First-principles data

Within r²SCAN+U, Mn3O4F2 (P21/c) is found to have an elastic stiffness constant C11 of 208 GPa, an elastic stiffness constant C12 of 120 GPa, an elastic stiffness constant C13 of 129 GPa, an elastic stiffness constant C22 of 185 GPa, an elastic stiffness constant C23 of 120 GPa and an elastic stiffness constant C33 of 279 GPa.

orthorhombic PtIr2Mo (Ama2) was studied in r2SCAN, where its dip position in the reflection spectrum equals 660 nm and its reflectivity at the dip equals 60 %.

Within r2SCAN, Ti3Nb2Rh (Cmmm) is found to have an interband imaginary permittivity ε″ at 3 eV of 18 and an interband imaginary permittivity ε″ at 5 eV of 9.9.

Within r²SCAN+U, monoclinic MnBi12O20 (C2) is found to have a hole effective mass m_h* normal to the (001) plane of 10 m_e and a m_h* (∥ a) of 32 m_e.